## amorphous InGaO_x (In/Ga = 1/2), Ga atom (bonded to 4 O; 3.46 Å from the defect) at an O vacancy (charge +2; the missing O was bonded to 2 In and 1 Ga; nearest metals In at 2.1 Å, Ga at 2.2 Å, In at 2.5 Å, In at 2.9 Å and In at 3.1 Å)
r2SCAN results
remark: not checked against measurements; a learned potential made the glass; includes a lasting rearrangement of the glass; without the cell's charged background, about 0.2 eV higher per unit of positive charge; with the core hole its sign may differ
initial-state Ga 1s core-level binding energy shift relative to the Ga average in the defect-free film: -0.05 eV
Ga 1s binding energy shift without final-state effects, relative to the same atom in the absence of the defect: -0.05 eV

## amorphous GaZnO_x (Ga/Zn = 5/1), Ga atom (bonded to 4 O; 3.88 Å from the defect) at interstitial H (charge -1; as a hydroxyl; nearest metals Ga at 2.3 Å, Zn at 2.4 Å, Ga at 2.6 Å, Ga at 3.1 Å and Zn at 3.2 Å)
r2SCAN results
remark: not checked against measurements; a learned potential made the glass; metals trap two of the electrons; without the cell's charged background, about 0.2 eV higher per unit of positive charge; with the core hole its sign may differ
initial-state Ga 1s core-level binding energy shift relative to the Ga average in the defect-free film: 0.17 eV
Ga 1s binding energy shift without final-state effects, relative to the same atom in the absence of the defect: 0.12 eV